Simulation summary

[DFT (PBEsol)] magnesium and zirconium co-doped AlN, hexagonal BN-like polymorph with planarity enforced, 8.33% and 8.33% of cation sites respectively, epitaxial constraint: wurtzite-phase (0001), biaxial strain -2%, single quasirandom configuration, Al40Mg4Zr4N48 (remark: not checked against measurements): ΔE relative to the wurtzite film = 435.7 meV per formula unit
[r2SCAN+rVV10] Ca-substituted ZnO in the layered hexagonal phase, kept flat, with Ca at 25% cation-site occupancy, epitaxial constraint: wurtzite-phase (0001), biaxial strain -3%, single quasirandom configuration, Zn36Ca12O48 (remark: not checked against measurements): ΔE relative to the wurtzite film = 276.2 meV per formula unit
[DFT (r2SCAN)] magnesium and silicon co-doped AlN, hexagonal BN-like polymorph with planarity enforced, 8.33% and 8.33% of cation sites respectively, epitaxial constraint: wurtzite-phase (0001), biaxial strain 0%, single quasirandom configuration, Al40Mg4Si4N48 (remark: not checked against measurements): ΔE relative to the wurtzite film = 426.5 meV per formula unit
[HSE06 on r2SCAN+rVV10 geometries] magnesium and hafnium co-doped GaN, hexagonal BN-like polymorph with planarity enforced, 16.7% and 16.7% of cation sites respectively, epitaxial constraint: wurtzite-phase (0001), biaxial strain 0%, single quasirandom configuration, Ga32Mg8Hf8N48 (remark: not checked against measurements): ΔE relative to the wurtzite film = 352.9 meV per formula unit